Calculated properties

1. gaseous YF3, name: yttrium trifluoride: binary-encounter-Bethe (BEB) theory on G0W0 levels//ωB97X-D3(BJ) (remark: not checked against measurements) electron-impact total ionization cross section (TICS) at 200 eV 6.93 Å², electron-impact total ionization cross section (TICS) at 500 eV 4.53 Å², electron-impact total ionization cross section (TICS) at 1000 eV 2.87 Å²
2. gaseous NF2Cl, name: chlorodifluoroamine: binary-encounter-Bethe (BEB) theory on G0W0 levels//ωB97X-D3(BJ) (remark: not checked against measurements) electron-impact total ionization cross section (TICS) at 200 eV 6.13 Å², electron-impact total ionization cross section (TICS) at 500 eV 3.89 Å², electron-impact total ionization cross section (TICS) at 1000 eV 2.44 Å²